DFT results

compound, system, theory, result
hydroxylated α-cristobalite SiO2(101) (4.9 single silanols/nm²), "reaction O-H* + MoCl5 → O-MoCl4* + HCl, surface cell area 1.63 nm²", r2SCAN+rVV10, H-Cl distance at the transition state (a bond that the reaction forms) 1.49 Å; Mo-O distance at the transition state (a bond that the reaction forms) 1.85 Å; O-H distance at the transition state (a bond that the reaction breaks) 1.30 Å; Mo-Cl distance at the transition state (a bond that the reaction breaks) 2.57 Å; lower bound on the transition state's imaginary frequency 180 cm-1; zero-point correction to the transition-state energy (relative to the separated reactants) -0.10 eV
H-terminated Si(111) (one H per surface Si atom), "reaction Si-H* + SiCl4 → Si-SiCl3* + HCl (ligand exchange on a hydrogen-ended surface), cell area 1.15 nm²", r2SCAN+rVV10, H-Cl distance at the transition state (a bond that the reaction forms) 1.78 Å; Si-Si distance at the transition state (a bond that the reaction forms) 2.89 Å; Si-H distance at the transition state (a bond that the reaction breaks) 1.82 Å; Si-Cl distance at the transition state (a bond that the reaction breaks) 2.78 Å; lower bound on the transition state's imaginary frequency 754 cm-1